DFT results

Crystal	Space group	Case	Method	Result
CoRuP2 (cobalt ruthenium phosphide)	Pmn21	-	DFT (r2SCAN)	volume per atom 12.5 Å^3/atom
As2Te2O9	R-3c	-	DFT (r2SCAN)	theoretical energy gap 2.93 eV
CuHgZnGaTe4	I-4	temperature: 900, bands: hse06, carriers: holes, doping: 19	AMSET without the carriers' screening of phonons (r2SCAN's bands fitted to HSE06's, with spin-orbit coupling)	AMSET-calculated hole mobility μh at 900 K 28 cm2/V·s; AMSET-calculated p-type mobility at 900 K along the axis with the second-highest mobility 26 cm2/V·s; fraction of hole scattering due to polar phonons in the pure crystal at 900 K 92 %; polar optical phonon scattering rate of holes in the pure crystal at 900 K 111.7 per ps; hole mobility at p = 10¹⁹ cm⁻³ and 900 K (AMSET) 25 cm2/V·s; AMSET electrical conductivity at 900 K for a hole concentration of 10¹⁹ cm⁻³ 40 S/cm
Zn4Se3S	P-43m	-	DFT (r2SCAN)	volume per atom 21.9 Å^3/atom
CuMgO2 (copper magnesium oxide)	Cmme	-	r2SCAN+U	volume per atom 9.4 Å^3/atom
CuNi6O12 (copper nickel oxide)	P-1	-	DFT (r2SCAN)	formation energy -0.90 eV atom⁻¹
NaSnCl3 (sodium tin chloride)	R3c	-	DFT (r2SCAN)	ε_elec from r2SCAN 3.29
Na2ThBr6 (sodium thorium bromide)	Pnnm	-	r2SCAN+rVV10	formation energy -1.88 eV atom⁻¹
LaAlTeO6	P312	temperature: 300	DFT (r2SCAN)	largest eigenvalue of κ_lat (r2SCAN, phonon BTE, T = 300 K) 8.82 W/m·K; isotope-pure κph at T = 300 K, averaged over directions (BTE, r2SCAN) 8.34 W/m·K; fractional four-phonon contribution to the inverse lifetime of heat-carrying phonons at 300 K from Boltzmann transport theory at the r2SCAN level 3.9 %; phonon mean free path at which the normalized cumulative κL reaches 0.5 (BTE with r2SCAN, T = 300 K) 30.1 nm; BTE-calculated LTC along the a axis at 300 K using r2SCAN 8.82 W/m·K; lattice contribution to the thermal conductivity along b at 300 K (Boltzmann transport, r2SCAN meta-GGA) 8.82 W/m·K
NiZrS2 (nickel zirconium sulfide)	P63mc	spin-restricted	r2SCAN+rVV10	theoretical minimum direct energy gap 0.49 eV
CsRbHfWO3(BO3)2	Pna21	-	r2SCAN, of the electrons alone, at long wavelengths	birefringence δ 0.005; refractive index n 1.969
ZnGe8S	Imm2	-	DFT (r2SCAN)	volume per atom 22.3 Å^3/atom
cubic Ti2C	-	-	r2SCAN, with independent particles	365 nm k value of the film 1.87; film refractive index at 365 nm 2.94
Ca4MgNi3H12 (calcium magnesium nickel hydride)	Im-3m	-	DFT (r2SCAN)	633 nm reflectivity contrast between light polarizations 0 points; average interband ε2 from 800 to 2500 nm 5.8; average C_abs/V of a small sphere in water (λ = 700–1350 nm) 14.8 μm² per μm³; average C_abs/V of a small sphere in water (λ = 400–700 nm) 30.0 μm² per μm³
NaSbSe2	Fd-3m	(210) slab	DFT (r2SCAN)	γ_surf 0.21 J/m²
VNiH3 (vanadium nickel hydride)	Cmcm	-	DFT (r2SCAN)	calculated density 5.53 g/cm^3; E_compound − E_competing phases 61 meV atom⁻¹; cohesion energy 3.37 eV atom⁻¹; total DOS at the Fermi energy 0.38 per eV per atom
FeRuP8 (iron ruthenium phosphide)	C2	temperature: 300	DFT (r2SCAN)	largest eigenvalue of κ_lat (r2SCAN, phonon BTE, T = 300 K) 33.53 W/m·K; isotope-pure κph at T = 300 K, averaged over directions (BTE, r2SCAN) 28.97 W/m·K; fractional four-phonon contribution to the inverse lifetime of heat-carrying phonons at 300 K from Boltzmann transport theory at the r2SCAN level 2.4 %; phonon mean free path at which the normalized cumulative κL reaches 0.5 (BTE with r2SCAN, T = 300 K) 85.2 nm; BTE-calculated LTC along the a axis at 300 K using r2SCAN 33.53 W/m·K; lattice contribution to the thermal conductivity along b at 300 K (Boltzmann transport, r2SCAN meta-GGA) 28.39 W/m·K
Na5Ca2N (sodium calcium nitride)	R-3m	-	r2SCAN+rVV10	formation energy -0.34 eV atom⁻¹
intermetallic Tc6NiSn	P-6m2	-	DFT (PBEsol)	formation energy 0.11 eV atom⁻¹
MgBe3Te4 (magnesium beryllium telluride)	P-43m	-	hybrid DFT (HSE06)	theoretical minimum direct energy gap 2.82 eV
LaGeTaO6	P312	-	DFT (r2SCAN)	net spin moment 0.00 Bohr magnetons per atom
KMgAlP2	P2/m	-	hybrid DFT (HSE06)	theoretical minimum direct energy gap 2.15 eV; calculated density 2.17 g/cm^3; E_compound − E_competing phases 10 meV atom⁻¹
Li2MgSc4Si8O24	C2/m	-	DFT (r2SCAN)	volume per atom 11.8 Å^3/atom
Ca2Sb2Te2S3	P-3m1	-	r2SCAN+rVV10	modulus of rigidity (G) 24 GPa; Young's modulus of elasticity 59 GPa